At the r²SCAN level, SiC (space group #216) (uniaxial tension along [100] superimposed on a constant hydrostatic pressure of 4 GPa, other stress components relaxed, stress and strain relative to the hydrostatic state) shows a transverse strain (perpendicular to the load and to [010], at 30% tensile strain) of -2.1 %, a transverse strain (perpendicular to the load and to [010], at 32.5% tensile strain) of -1.9 %, a transverse strain (perpendicular to the load and to [010], at 35% tensile strain) of -2.0 %, a transverse strain (perpendicular to the load and to [010], at 37.5% tensile strain) of -2.1 % and a transverse strain (perpendicular to the load and to [010], at 40% tensile strain) of -2.6 %.

At the r²SCAN level, PtAl2 (space group Fm-3m) (fluorite-type structure, under a constant hydrostatic tension of 2 GPa, in tension along [100], other stresses relaxed, stress and strain counted from the hydrostatic state) (remark: past the first instability in r2SCAN) shows a transverse strain (perpendicular to the load and to [010], at 10% tensile strain) of -3.6 %, a transverse strain (perpendicular to the load and to [010], at 12.5% tensile strain) of -4.5 %, a transverse strain (perpendicular to the load and to [010], at 15% tensile strain) of -5.4 %, a transverse strain (perpendicular to the load and to [010], at 17.5% tensile strain) of -6.2 %, a transverse strain (perpendicular to the load and to [010], at 20% tensile strain) of -6.9 % and a transverse strain (perpendicular to the load and to [010], at 22.5% tensile strain) of -7.5 %.

At the r²SCAN level, an ordered alloy with Au substituting for 1 of 16 W atoms in W (space group #229) (W15Au (Pm-3m), neutral cell, [100] uniaxial tension with lateral and shear stresses relaxed) shows a transverse strain (perpendicular to the load and to [010], at 15% tensile strain) of -5.1 %, a transverse strain (perpendicular to the load and to [010], at 16.3% tensile strain) of -5.6 %, a transverse strain (perpendicular to the load and to [010], at 17.5% tensile strain) of -6.0 %, a transverse strain (perpendicular to the load and to [010], at 18.1% tensile strain) of -6.3 %, a transverse strain (perpendicular to the load and to [010], at 18.8% tensile strain) of -6.7 % and a transverse strain (perpendicular to the load and to [010], at 20% tensile strain) of -7.3 %.

At the r²SCAN level, an ordered alloy with Te substituting for 1 of 16 Cu atoms in Cu (space group #225) (charge-neutral Cu15Te supercell (Im-3m) under uniaxial tensile stress along [110]) shows a transverse strain (perpendicular to the load and to [001], at 10% tensile strain) of 2.6 %.

According to r²SCAN, AlSb (space group #216) (tensile loading in the [110] direction, uniaxial stress state) has a transverse strain (perpendicular to the load and to [001], at 15% tensile strain) of -0.1 %, a transverse strain (perpendicular to the load and to [001], at 17.5% tensile strain) of 0.0 %, a transverse strain (perpendicular to the load and to [001], at 20% tensile strain) of 0.1 %, a transverse strain (perpendicular to the load and to [001], at 22.5% tensile strain) of 0.1 %, a transverse strain (perpendicular to the load and to [001], at 25% tensile strain) of 0.1 % and a transverse strain (perpendicular to the load and to [001], at 27.5% tensile strain) of 0.0 %.

According to r²SCAN, TiO2 (space group #141) (anatase, [110] tension, other stress components zero) (remark: past the first instability in r2SCAN) has a transverse strain (along [001], at 37.5% tensile strain) of -9.3 %, a transverse strain (along [001], at 40% tensile strain) of -9.8 %, a transverse strain (along [001], at 42.5% tensile strain) of -10.3 %, a transverse strain (along [001], at 45% tensile strain) of -10.7 %, a transverse strain (along [001], at 47.5% tensile strain) of -11.2 % and a transverse strain (along [001], at 50% tensile strain) of -11.8 %.

According to r²SCAN, an ordered alloy with Mn on 1 of 8 Ti sites in TiN (space group Fm-3m) (neutral Ti7MnN8 cell of symmetry Fm-3m, in tension along [100], other stresses relaxed) has a transverse strain (along [010], at 15% tensile strain) of -2.4 %, a transverse strain (along [010], at 17.5% tensile strain) of -2.8 % and a transverse strain (along [010], at 20% tensile strain) of -3.2 %.

According to r²SCAN, an ordered alloy with Mn substituting for 1 of 16 Mo atoms in Mo (space group #229) (Mo15Mn (Pm-3m), neutral cell, [100] uniaxial tension with lateral and shear stresses relaxed) has a transverse strain (perpendicular to the load and to [010], at 13.4% tensile strain) of -3.7 %, a transverse strain (perpendicular to the load and to [010], at 15% tensile strain) of -4.3 % and a transverse strain (perpendicular to the load and to [010], at 17.5% tensile strain) of -5.3 %.